DFT results

Within RPBE on rescaled rev-vdW-DF2 geometries, migration of the B atom deeper into ZrSi2 at its Si-terminated (021) surface (unit-cell axes c < a < b, B (1.6 nm⁻²), minimum-energy surface site to minimum-energy site at most 2.58 Å deep) (remark: not checked against measurements; the saddle leads to a state with a displaced host atom) is found to have an overall ΔE‡ (no ZPE correction) of 1.30 eV. hydrogen outdiffusion at the palladium (111) surface (most weakly bound atom of a 10.1 atoms/nm² H adlayer (6 per cell), the rest remaining adsorbed, from its most stable site at a depth of 2.15–4.3 Å to its most stable subsurface site within 2.15 Å of the surface) was studied in r2SCAN+rVV10 on rescaled rev-vdW-DF2 geometries (remark: not checked against measurements), where its overall ΔE‡ (no ZPE correction) equals 0.14 eV. Within rev-vdW-DF2, outward diffusion of N at the Mo/Si-terminated tetragonal MoSi2(110) surface (the most weakly bound atom of an adsorbed layer of 5.6 N atoms/nm² (3 per cell), with the others left on the surface, from its most stable site 2.15 to 4.3 Å deep to that up to 2.15 Å deep) (remark: not checked against measurements) is found to have an overall ΔE‡ (no ZPE correction) of 0.64 eV, a ZPE correction to Ea of -0.03 eV and a frequency factor at 300 °C of 9.1e+12 s⁻¹. outward diffusion of F at the Ni/Si-terminated NiSi(010) surface (axes b < a < c, the most weakly bound atom of an adsorbed layer of 5.2 F atoms/nm² (3 per cell), with the others left on the surface, from its most stable site 2.15 to 4.3 Å deep to that up to 2.15 Å deep) was studied in r2SCAN+rVV10 on rescaled rev-vdW-DF2 geometries (remark: not checked against measurements; a whole plane shifted sideways, so it may depend on the slab's size), where its overall ΔE‡ (no ZPE correction) equals 0.85 eV.